Simulation summary

| Compound | Symmetry | Functional | Formation enthalpy [eV/atom] |
|---|---|---|---|
| Sc2TeS | R-3m | HSE06 | -1.7 |